Computed values

Within r2SCAN, N diffusion along the bcc W Σ3[1-10](112) STGB (remark: this method missed its lab check) is found to have a migration activation energy E_m of the N interstitial along [1-10] of 1.93 eV and a migration activation energy E_m of the N interstitial along [11-1] of 2.11 eV.